Simulation summary

LAK gives LaAl4 (I4/mmm) (r2SCAN structure) a mean Fermi velocity vF of 7.02 ×10⁵ m/s.